Calculated properties

Compound; Space group; Case; experiment; Method; Remark; Result
Ag2ZnSnTe4 (silver zinc tin telluride); I-4; temperature: 300; -; Boltzmann equation in PBEsol; without scattering by electrons; "mean lattice thermal conductivity at 300 K by the Boltzmann equation in PBEsol 2.26 W/(m K); lattice thermal conductivity in its worst direction at 300 K by the Boltzmann equation in PBEsol 2.22 W/(m K); ratio of the best direction's lattice thermal conductivity to the worst's at 300 K by the Boltzmann equation in PBEsol 1.02"
barium aluminum oxide (BaAl2O4); P63; (21-30)-oriented surface; -; r2SCAN; -; surface energy 1.47 J/m2
Bi3InTe6 (bismuth indium telluride); R3m; -; -; Boltzmann equation in r2SCAN+rVV10; -; "share of the lattice thermal conductivity that is tunnelling between modes at 300 K by the Boltzmann equation in r2SCAN 17.56 %; mean width of the phonons, as a share of their frequency, at 300 K by the Boltzmann equation in r2SCAN 4.64 %; mean lattice thermal conductivity at 300 K by the Boltzmann equation in r2SCAN 0.75 W/(m K)"
NbO(AsO4); P4/n; -; -; r2SCAN; -; "electronic permittivity 4.07; lowest optical vibration at Γ 96 cm⁻¹; highest vibration at Γ, with the longitudinal shift 1019 cm⁻¹"
Al3BN4; Cm; -; -; HSE06; -; formation energy -1.21 eV/atom
SrSCl; Immm; -; -; r2SCAN+U; -; bulk modulus 32 GPa
wurtz-kesterite Li2ZnSnS4; -; -; Li2ZnSnS4 (phase not stated): density = 3.173 g/cm³ (calculated from X-ray cell); r2SCAN+rVV10; -; "density 3.21 g/cm³; energy above competing phases -5 meV/atom; cohesive energy 3.64 eV/atom"
Sc4SiS2; Cmcm; -; -; r2SCAN; -; volume 19.3 Å³/atom
RbNb4O5F; P4/mmm; -; -; r2SCAN; -; magnetic moment 0.00 μB/atom
Sc2GeSe; R-3m; -; -; r2SCAN+rVV10; "without scattering by electrons; metallic, and in good metals electrons carry most of the heat; the lattice part leaves out scattering by electrons, so may be too high"; "electronic thermal conductivity by Wiedemann Franz at 300 K (r2SCAN) 29.00 W/(m K); lattice thermal conductivity along a at 300 K by the Boltzmann equation in r2SCAN 16.98 W/(m K); lattice thermal conductivity along b at 300 K by the Boltzmann equation in r2SCAN 16.98 W/(m K); lattice thermal conductivity along c at 300 K by the Boltzmann equation in r2SCAN 16.13 W/(m K); mean lattice thermal conductivity with one isotope of each element at 300 K by the Boltzmann equation in r2SCAN 18.46 W/(m K); lattice thermal conductivity in its best direction at 300 K by the Boltzmann equation in r2SCAN 16.98 W/(m K)"
PbTi2O6 (lead titanium oxide); Pbcn; gap: HSE06, wavelength: 589, thickness: 500; -; an independent-particle absorption spectrum (r2SCAN, shifted to HSE06's gap); -; "theoretical height of the onset of absorption above the band gap 0.18 eV; refractive index at 589 nm 2.51; birefringence at 589 nm 0.132"
ScGaO3; R-3; (10-17) surface; -; r2SCAN; -; surface energy 1.32 J/m2